First-principles data

Compound; Symmetry; System; Theory; Remark; σ (uniaxial, tension positive) [GPa]
orthorhombic Ba1 Cr2 O5; Pmmn; +4.5% uniaxial strain along [001], other dimensions held; r2SCAN; -; 2.910
Zr3InN; Pm-3m; -1% uniaxial strain along [001]; PBEsol; -; 0.241
Ga6TeSe2S3; P3m1; +1.5% uniaxial strain along [1-100]; BEEF-vdW; -; 1.103
tetragonal Al3 Cu4; I4/mmm; -0.5% uniaxial strain along [001]; PBEsol; doubtful; -0.827
monoclinic Fe1 O6 Ru1 Sr2; C2/m; +1% uniaxial strain along [100], other dimensions held; PBEsol; doubtful; 2.238
cubic Co1 V1; Pm-3m; +1.5% uniaxial strain along [111]; r2SCAN; -; 4.304
tetragonal Cd4 Mg1 O5; I4/m; +2% uniaxial strain along [100], other dimensions held; r2SCAN; -; 4.039
In3Ga2As3Sb2; I-4m2; -1.6% uniaxial strain along [100]; TM; doubtful: the cell isn't fully relaxed; -1.173
orthorhombic Ca1 Cu2 O3; Pmmn; -3% uniaxial strain along [100]; r2SCAN; doubtful; -3.587
orthorhombic Au1 Na1 O2; Cmcm; +3% uniaxial strain along [010], other dimensions held; PBEsol; -; 3.271